Crystal & System & Method & Remark & Result \\
\hline
clean Ru(0001) surface & reaction Ru(tmm)(CO)3 → Ru(tmm)(CO)2* + CO* (Ru(tmm)(CO)3 = tricarbonyl(trimethylenemethane)ruthenium) at a full inhibitor layer of hexanethiol (bound by HexSH → C6H13S* + ½ H2; 5.7 per nm²), 1.57 nm² surface unit cell & optB88-vdW//r2SCAN+rVV10 & not checked against measurements; a higher saddle may lie on the way; a spectator ligand has slipped on or left its metal; the inhibitors move aside, over an unknown barrier & ETS relative to the separated reactants 2.54 eV; activation energy Ea referenced to the adsorbed state 2.95 eV; ΔE‡ shift of the TS level by the inhibitor (inhibited − uninhibited, best site on each) 5.69 eV \\
clean TiN(100) & reaction [C5H8O2]H* + RuO4 → [C5H8O2]ORuO2(OH)* at a full inhibitor layer of pivalic acid (bound by tBuCOOH → C5H9O2* + ½ H2; 3.9 per nm²), 1.78 nm² surface unit cell & optB88-vdW//r2SCAN+rVV10 & not checked against measurements; an unconfirmed saddle; the reference layer relaxed to a lower form & ETS relative to the separated reactants 0.49 eV \\
OH-terminated amorphous HfO₂ (6.7 OH nm⁻²) & reaction [C6H6N]* + Ru(tmm)(CO)3 → [C6H6N]Ru(tmm)(CO)2* + CO (Ru(tmm)(CO)3 = tricarbonyl(trimethylenemethane)ruthenium) at a full inhibitor layer of aniline (bound by aniline + OH* → C6H6N* + H2O; 4.2 per nm²), less one molecule per cell,, 1.19 nm² surface unit cell & rev-vdW-DF2//r2SCAN+rVV10 & not checked against measurements; from a constrained structure, not a true saddle; one patch of a glass that a learned potential made & ETS relative to the separated reactants 2.07 eV; activation energy Ea referenced to the adsorbed state 2.38 eV \\
clean W(110) surface & reaction Mo(cht)(CO)3 → C10H7MoO3* + H* (by C-H scission; Mo(cht)(CO)3 = tricarbonyl(cycloheptatriene)molybdenum) at a full inhibitor layer of trimethoxy(propyl)silane (bound by Si(nPr)(OMe)3 → SiC5H13O2* + CH2O* + ½ H2; 2.0 per nm²), 1.48 nm² surface unit cell & rev-vdW-DF2//r2SCAN+rVV10 & not checked against measurements; an unconfirmed saddle; the inhibitors move aside, over an unknown barrier & ETS relative to the separated reactants 1.52 eV; activation energy Ea referenced to the adsorbed state 2.29 eV; ΔE‡ shift of the TS level by the inhibitor (inhibited − uninhibited, best site on each) 6.77 eV \\